[r²SCAN+rVV10] PtNa2I6 (R-3): avg. Bader charge (Na) = 0.86 e, avg. Bader charge (Pt) = 0.14 e, avg. Bader charge (I) = -0.31 e